{"formula": "In7Al", "sg": "Fm-3m", "xc": "DFT (r2SCAN)", "remark": "doubtful", "near-Fermi-level density of states (DOS, window half-width ≈ 0.4 eV) [states/eV per atom]": 0.546}
{"formula": "Hf3TaMn4", "sg": "P4/mmm", "case": "point defect Nb(Ta), site fraction 1/4", "xc": "DFT (r2SCAN)", "remark": "doubtful: two programs disagree under PBEsol", "near-Fermi-level density of states (DOS, window half-width ≈ 0.4 eV) [states/eV per atom]": 0.885, "M_tot per cell [Bohr magnetons]": 9.597, "largest local spin magnetic moment μ_spin [Bohr magnetons]": 1.674}
{"formula": "PtPd6Cu", "sg": "P4/mmm", "case": "point defect Va(Cu) (q = 0), 32-atom supercell", "xc": "DFT (r2SCAN)", "near-Fermi-level density of states (DOS, window half-width ≈ 0.4 eV) [states/eV per atom]": 1.445}
{"formula": "HfFeNiSi2", "sg": "I-4m2", "xc": "DFT (PBEsol)", "near-Fermi-level density of states (DOS, window half-width ≈ 0.4 eV) [states/eV per atom]": 0.605}
{"formula": "CaIrAl4Si2", "sg": "P4/mmm", "case": "point defect Ni(Si), site fraction 1/8", "xc": "DFT (PBEsol)", "near-Fermi-level density of states (DOS, window half-width ≈ 0.4 eV) [states/eV per atom]": 0.284}
{"formula": "GeSi7", "sg": "R-3m", "case": "point defect N(Ge), biaxial ε∥ = +0.8% in (0001) ({111} in cubic indices), 1/4 substitution", "xc": "revTPSS", "near-Fermi-level density of states (DOS, window half-width ≈ 0.4 eV) [states/eV per atom]": 0.434}
{"formula": "Pd5Al2", "sg": "C2/c", "case": "Ag substituting for Pd (12-fold site), 1 in 20", "xc": "DFT (LDA)", "near-Fermi-level density of states (DOS, window half-width ≈ 0.4 eV) [states/eV per atom]": 0.350}
{"formula": "ScCoP", "sg": "P31m", "case": "point defect Va(P) (q = 0) (next to 6 Co and 3 Sc), 27-atom supercell", "xc": "PBEsol+SOC", "near-Fermi-level density of states (DOS, window half-width ≈ 0.4 eV) [states/eV per atom]": 0.620, "largest single-atom μ_orb (magnitude) [Bohr magnetons]": 0.032}
{"formula": "Ca3Mg7Zn4", "sg": "C2/m", "case": "In substituting for Mg (3-fold site), 1 in 21", "xc": "SOGGA", "near-Fermi-level density of states (DOS, window half-width ≈ 0.4 eV) [states/eV per atom]": 0.547}
{"formula": "Y2AgZn4Al3", "sg": "P-4m2", "xc": "hybrid DFT (HSE06)", "remark": "doubtful", "near-Fermi-level density of states (DOS, window half-width ≈ 0.4 eV) [states/eV per atom]": 0.310}
{"formula": "Hf2S", "sg": "P63/mmc", "case": "Ir substituting for Hf, 1 in 16", "xc": "DFT (PBEsol)", "near-Fermi-level density of states (DOS, window half-width ≈ 0.4 eV) [states/eV per atom]": 0.489}
{"formula": "Cu6Zn", "sg": "R-3", "case": "point defect Cd(Zn), site fraction 1/4", "xc": "HISS", "near-Fermi-level density of states (DOS, window half-width ≈ 0.4 eV) [states/eV per atom]": 0.219}
{"formula": "Ca3Ru4Ge4", "sg": "I-43m", "xc": "r²SCAN+SOC", "near-Fermi-level density of states (DOS, window half-width ≈ 0.4 eV) [states/eV per atom]": 0.495}
{"formula": "BaPd6Ge4", "sg": "P-6m2", "case": "point defect In(Ge) (9-fold site), site fraction 1/12", "xc": "AM05", "near-Fermi-level density of states (DOS, window half-width ≈ 0.4 eV) [states/eV per atom]": 0.424}
{"formula": "Mg5GaSn", "sg": "P4/mmm", "case": "point defect Al(Ga), site fraction 1/8", "xc": "DFT (PBEsol)", "remark": "doubtful", "near-Fermi-level density of states (DOS, window half-width ≈ 0.4 eV) [states/eV per atom]": 0.292}
{"formula": "SrPd2ZnGa", "sg": "I-4m2", "case": "point defect O(i) (q = 0), 25-atom supercell", "xc": "DFT (r2SCAN)", "near-Fermi-level density of states (DOS, window half-width ≈ 0.4 eV) [states/eV per atom]": 0.381}
{"formula": "MgHfAl2", "sg": "P4/mmm", "case": "neutral Al vacancy, 32-atom cell", "xc": "DFT (r2SCAN)", "near-Fermi-level density of states (DOS, window half-width ≈ 0.4 eV) [states/eV per atom]": 0.319}
{"formula": "Sn3Si5Ge8", "sg": "R3m", "case": "point defect As(Ge) (site 5 of 8), site fraction 1/24", "xc": "DFT (LDA)", "near-Fermi-level density of states (DOS, window half-width ≈ 0.4 eV) [states/eV per atom]": 0.151}
{"formula": "4H-silver", "sg": "P63/mmc", "case": "point defect Sc(Ag) (site 2 of 2), site fraction 1/36", "xc": "DFT (PBEsol)", "remark": "doubtful: the k-mesh, or the interpolation on it, may be too coarse", "near-Fermi-level density of states (DOS, window half-width ≈ 0.4 eV) [states/eV per atom]": 0.304}
{"formula": "Y3PdAg2", "sg": "P-3m1", "case": "point defect Pt(Pd), site fraction 1/6", "xc": "HISS", "near-Fermi-level density of states (DOS, window half-width ≈ 0.4 eV) [states/eV per atom]": 0.533}
{"formula": "iridium diselenide", "sg": "Pnma", "xc": "DFT (PBEsol)", "remark": "doubtful: the average over energy may be far from the value at the Fermi level itself, and can even change the other way", "near-Fermi-level density of states (DOS, window half-width ≈ 0.4 eV) [states/eV per atom]": 0.175}
{"formula": "SrMgPt2Zn", "sg": "I-4m2", "xc": "hybrid DFT (HSE06)", "near-Fermi-level density of states (DOS, window half-width ≈ 0.4 eV) [states/eV per atom]": 0.286}
{"formula": "Sr2Pt4Ga3Bi", "sg": "C222", "xc": "MS-PBEl", "near-Fermi-level density of states (DOS, window half-width ≈ 0.4 eV) [states/eV per atom]": 0.436}
{"formula": "NbWMo2Si8", "sg": "I4/mmm", "case": "point defect Va(Mo) (q = 0), 24-atom supercell", "xc": "MS2", "near-Fermi-level density of states (DOS, window half-width ≈ 0.4 eV) [states/eV per atom]": 0.281}
{"formula": "Mg2Pd3Sn3", "sg": "P63/mcm", "case": "Li substituting for Mg, 1 in 8", "xc": "HSEsol", "near-Fermi-level density of states (DOS, window half-width ≈ 0.4 eV) [states/eV per atom]": 0.274}
{"formula": "Ru3RhAl4", "sg": "Fmmm", "xc": "BEEF-vdW", "remark": "doubtful", "near-Fermi-level density of states (DOS, window half-width ≈ 0.4 eV) [states/eV per atom]": 0.612}
{"formula": "Cu8GaSiGe", "sg": "Imm2", "xc": "OFR2", "near-Fermi-level density of states (DOS, window half-width ≈ 0.4 eV) [states/eV per atom]": 0.273}
{"formula": "A15 Ti3Au", "case": "point defect W(Au), site fraction 1/8", "xc": "DFT (PBEsol)", "near-Fermi-level density of states (DOS, window half-width ≈ 0.4 eV) [states/eV per atom]": 1.192}
{"formula": "L12 Ni3Sn", "case": "point defect W(Ni), site fraction 1/24", "xc": "DFT (PBEsol)", "near-Fermi-level density of states (DOS, window half-width ≈ 0.4 eV) [states/eV per atom]": 0.750}
{"formula": "SrAu8Ag3", "sg": "Cm", "case": "point defect Zn(Ag) (next to 3 Ag, 12 Au and 1 Sr), site fraction 1/9", "xc": "DFT (PBEsol)", "near-Fermi-level density of states (DOS, window half-width ≈ 0.4 eV) [states/eV per atom]": 0.255}
{"formula": "HfZrO", "sg": "P3m1", "xc": "DFT (r2SCAN)", "near-Fermi-level density of states (DOS, window half-width ≈ 0.4 eV) [states/eV per atom]": 0.256}
{"formula": "YPt9Ga2", "sg": "P4/mmm", "case": "point defect Va(Ga) (q = 0), 24-atom supercell", "xc": "DFT (r2SCAN)", "near-Fermi-level density of states (DOS, window half-width ≈ 0.4 eV) [states/eV per atom]": 0.665}